Compound & Case & Theory & Remark & Result \\
\hline
CH$_{3}$N(C)CH$_{2}$(a) → CH$_{3}$NC(a) + CH$_{2}$(a) on the molybdenum (110) surface & - & RPBE//rev-vdW-DF2 & not checked against measurements & reaction energy at infinite separation of the adsorbed species -0.89 eV \\
clean Si(001)-2×1 & reaction In(CH3)3(g) → In(CH3)2* + CH3* (dissociative adsorption; the two halves go to the two atoms of one dimer) at whichever two nearby dimer atoms give the lowest path (bare Si and bare Si), 2.36 nm² cell & HSE06-D3(BJ)//r2SCAN+rVV10 & its k-points omit Γ, so the gap may be too wide & calculated energy gap of the unreacted thin slab including surface states 0.94 eV; highest occupied level of the slab relative to the vacuum level before the reaction -5.50 eV; lowest unoccupied energy level of the starting slab with respect to vacuum -4.56 eV; calculated gap between the highest occupied and lowest unoccupied levels of the thin slab bearing the adsorbed products (surface states included) 1.00 eV \\